{"formula": "8-formula-unit BaZrO3 perovskite supercell with 1 Ca substituted for Ba", "case": "stress-free, space group Pm", "xc": "r2SCAN+rVV10", "remark": "not checked against measurements", "O contribution to the valence band maximum": 0.99, "fractional contribution of zirconium to the conduction band edge": 0.87, "fractional contribution of oxygen to the conduction band edge": 0.06, "fractional contribution of barium to the conduction band edge": 0.05}
{"formula": "anatase TiO2 with 4 F for O and 1 Ti vacancy in 8 formula units", "case": "lowest arrangement found, stress-free, space group P2", "xc": "r2SCAN+rVV10", "remark": "not checked against measurements", "O contribution to the valence band maximum": 0.94, "fractional contribution of titanium to the conduction band edge": 0.98}
{"formula": "rutile TiO2 with 2 Ti replaced by Al and 1 oxygen vacancy in a supercell of 16 formula units", "case": "most stable candidate in the search, (110) layer of C2 symmetry locked in plane to the MoO2 lattice", "xc": "r2SCAN+rVV10", "remark": "not checked against measurements; the rutile cell can't hold a distortion that may lower it; for one orientation of the dopants", "O contribution to the valence band maximum": 0.94, "Ti contribution to the valence band maximum": 0.06, "fractional contribution of titanium to the conduction band edge": 0.94, "fractional contribution of oxygen to the conduction band edge": 0.06}
{"formula": "Sc/P co-substituted rutile TiO2 (1 Sc and 1 P per 8 f.u., each replacing one Ti)", "case": "space group Cm, lowest-energy configuration sampled, fully relaxed at zero pressure", "xc": "r2SCAN+rVV10", "remark": "not checked against measurements", "O contribution to the valence band maximum": 0.97, "fractional contribution of titanium to the conduction band edge": 0.88, "fractional contribution of oxygen to the conduction band edge": 0.09}
{"formula": "4-formula-unit SrTiO3 perovskite supercell with 1 Hf substituted for Ti", "case": "coherently strained (110) film, biaxial ε∥ = -2%, P1 symmetry", "xc": "r2SCAN+rVV10", "remark": "not checked against measurements; for one orientation of the dopants", "O contribution to the valence band maximum": 0.96, "fractional contribution of titanium to the conduction band edge": 0.90, "fractional contribution of oxygen to the conduction band edge": 0.07}
{"formula": "anatase TiO2 with 5 Zr for Ti in 8 formula units", "case": "one quasi-random cell, stress-free, space group P2", "xc": "r2SCAN+rVV10", "remark": "not checked against measurements", "O contribution to the valence band maximum": 0.98, "fractional contribution of titanium to the conduction band edge": 0.79, "fractional contribution of zirconium to the conduction band edge": 0.18}
{"formula": "a (100) superlattice of rutile TiO2 and SiO2", "case": "7 and 1 cation planes in turn, stress-free, space group P2/m", "xc": "r2SCAN+rVV10", "remark": "not checked against measurements", "O contribution to the valence band maximum": 0.99, "fractional contribution of titanium to the conduction band edge": 0.94, "fractional contribution of oxygen to the conduction band edge": 0.05}
{"formula": "perovskite SrHfO3 with 1 Mg for Hf and 2 La for Sr in 8 formula units", "case": "lowest arrangement found, stress-free, space group P1", "xc": "r2SCAN+rVV10", "remark": "not checked against measurements", "O contribution to the valence band maximum": 0.93, "fractional contribution of hafnium to the conduction band edge": 0.69, "fractional contribution of lanthanum to the conduction band edge": 0.19, "fractional contribution of oxygen to the conduction band edge": 0.07, "fractional contribution of strontium to the conduction band edge": 0.05}
{"formula": "perovskite-phase SrTiO3 with La occupying 2 of the Sr sites and Sc occupying 2 of the Ti sites in 8 formula units", "case": "one quasi-random cell, stress-free, space group Cc", "xc": "r2SCAN+rVV10", "remark": "not checked against measurements", "O contribution to the valence band maximum": 0.93, "fractional contribution of titanium to the conduction band edge": 0.91, "fractional contribution of oxygen to the conduction band edge": 0.07}
{"formula": "rutile TiO2 with 1 Ti replaced by Ge in a supercell of 8 formula units", "case": "(110) thin film commensurately strained to RuO2, film space group Cm", "xc": "r2SCAN+rVV10", "remark": "not checked against measurements; for one orientation of the dopants", "O contribution to the valence band maximum": 1, "fractional contribution of titanium to the conduction band edge": 0.90, "fractional contribution of oxygen to the conduction band edge": 0.07}
{"formula": "anatase TiO2:Hf (1 Hf_Ti per 8 f.u.)", "case": "epitaxial (001) film, -2% in-plane biaxial strain, P-4 symmetry", "xc": "r2SCAN+rVV10", "remark": "not checked against measurements", "O contribution to the valence band maximum": 0.97, "fractional contribution of titanium to the conduction band edge": 0.98}
{"formula": "rutile TiO2 with 2 Ti replaced by Ga and 1 oxygen vacancy in a supercell of 24 formula units", "case": "lowest arrangement found, stress-free, space group Amm2", "xc": "r2SCAN+rVV10", "remark": "not checked against measurements", "O contribution to the valence band maximum": 0.98, "fractional contribution of titanium to the conduction band edge": 0.92, "fractional contribution of oxygen to the conduction band edge": 0.05}